Formula	Space group	System	Theory	Remark	Result
Co1 Ta1	Pm-3m	-2% biaxial strain in the (001) plane	LDA	not the ground state; doubtful	volume 13.5 Å³/atom
K2 S1 Se3 Sr1 Zn2	P-1	-	SevenNet-0 (machine-learned potential)	-	bulk modulus 23 GPa
C1 O1 Te1	R3m	+1% uniaxial strain along [11-20]	r2SCAN+D3(BJ)	doubtful	hole mass (harmonic mean over directions) 1.529 m_e
H3 Np1	P-3m1	+3.6% biaxial strain in the (0001) plane, other dimensions held	r²SCAN	doubtful: the result may have an error that comes from the set-up or the analysis	largest spin moment on one atom 3.068 μB